DFT results

Q: What does DFT-r2SCAN give for a substitutional In impurity (In_Ge) in alpha-Ge (q = -1)?
A: The d_In–Ge (4 nearest Ge) is 2.56 angstrom and the In–Ge bond-stretching force constant (4 nearest Ge neighbours) is 7.2 eV/Å².